aqueous conversion of [Sb(OH)(H2O)4]²⁺ (distorted square pyramidal, singlet) to [Sb(OH)(H2O)3]²⁺ (seesaw, singlet), mass-balanced with liquid-phase water by ωB97M-V/SMD//B3LYP-D4 with no outer waters (remark: not checked against measurements) → standard Gibbs energy difference (products − reactants) at 25 °C 6.7 kJ mol⁻¹
RhSi in Pnma, jump of one host Si atom into a neighboring Si vacancy, 3.71 Å jump with fractional vector -0.5, 0, -0.39 by GGA-PBEsol (remark: not checked against measurements) → migration energy E$_m$ 2.88 eV
orthorhombic (oIII, Pca2_1) Hf$_{0.75}$Zr$_{0.25}$O$_2$ with 4.69% of its oxygen sites left vacant without charge compensation, fully relaxed, single Hf$_{24}$Zr$_8$O$_{61}$ SQS by r²SCAN (remark: not checked against measurements) → Hill average of the bulk modulus, K$_H$ 209 GPa, G$_H$ 108 GPa
amorphous SiO2 with 4.1 OH per nm², band of the Hf-Cl stretch of Cl bonded to Hf (one mode per cell) at the reacting site before the step O-H* + (O)2HfCl2* → (O)3HfCl* + HCl (earlier: HfCl4 binds at O-H and loses Cl as HCl, then the grafted group loses Cl as HCl to another O-H), 1.5 nm² cell by r²SCAN+rVV10 (remark: not checked against measurements; one small patch, and a learned potential made the glass; less sure, as it couples to atoms that were held) → surface-normal component of the infrared intensity per cell 46 km/mol